Calculated properties

compound; symmetry; system; theory; remark; result
hexagonal lanthanum oxide; P-3m1, #164; aluminum-strontium pair (AlLa–SrLa), charge 0, spin 1/2, about C1 symmetry, nucleus: Al with 4 O at 1.79 to 1.81 Å, part of the defect, 3.36 Å from the atom with the most spin; r²SCAN on HSE06 geometries; a lower, rearranged state exists; "quadrupole coupling eQVzz/h of ²⁷Al 6.09 MHz; net spin on the atom (in its Voronoi cell) -0.002 electrons"
alpha-alumina; R-3c, #167; rhodium interstitial defect (Rhᵢ), charge 0, spin 1/2, about C1 symmetry, nucleus: Al with 5 O at 1.80 to 1.98 Å, 2.42 Å from the atom with the most spin; PBEsol on HSE06 geometries; -; "quadrupole coupling eQVzz/h of ²⁷Al 5.26 MHz; net spin on the atom (in its Voronoi cell) -0.007 electrons"
wurtzite AlN; P63mc; vanadium (V, which isn't a vacancy) on Al's site, charge +1, spin 1/2, about Cs symmetry, nucleus: Al with 4 N at 1.88 to 1.93 Å, 3.13 Å from the atom with the most spin, mean of 2 alike; hybrid DFT (HSE06); sensitive to the k-mesh; "quadrupole coupling eQVzz/h of ²⁷Al 3.42 MHz; field-gradient asymmetry η 0.55; net spin on the atom (in its Voronoi cell) 0.004 electrons; net s spin on the atom (in its PAW sphere) 0.001 electrons; net p spin on the atom (in its PAW sphere) 0.002 electrons"
cubic diamond (carbon); -; aluminum-oxygen pair (AlC–OC), charge -2, spin 1/2, about C1 symmetry, nucleus: Al with 1 O at 1.64 Å and 4 C at 1.81 to 2.21 Å, part of the defect, 2.5 Å from the atom with the most spin; hybrid DFT (HSE06); -; "quadrupole coupling eQVzz/h of ²⁷Al -14.3 MHz; field-gradient asymmetry η 0.41; net spin on the atom (in its Voronoi cell) 0.008 electrons; net s spin on the atom (in its PAW sphere) -0.001 electrons; net p spin on the atom (in its PAW sphere) -0.001 electrons; net d spin on the atom (in its PAW sphere) 0.002 electrons"
rutile GeO2; P42/mnm; Al on Ge's site next to Al on Ge's site, charge 0, spin 1, about Cs symmetry, nucleus: Al with 6 O at 1.85 to 2.02 Å, part of the defect, 2.02 Å from the atom with the most spin; r²SCAN on HSE06 geometries; -; "quadrupole coupling eQVzz/h of ²⁷Al -4.54 MHz; net spin on the atom (in its Voronoi cell) -0.008 electrons"
zircon (ZrSiO₄); -; aluminum-vacancy pair (AlSi–VO), charge +2, spin 1/2, about C1 symmetry, nucleus: Al with 4 O at 1.69 to 1.85 Å, part of the defect, 2.83 Å from the atom with the most spin; r²SCAN on HSE06 geometries; -; "quadrupole coupling eQVzz/h of ²⁷Al -18.0 MHz; net spin on the atom (in its Voronoi cell) -0.001 electrons"